{"compound": "As2Si3O9", "space_group": "P63/m", "system": "neutral vacancy on the arsenic sublattice, 28 atoms per supercell", "method": "PBE+D3(BJ)", "net spin magnetisation per cell [μB]": 3.001, "maximum local spin moment [μB]": 0.741}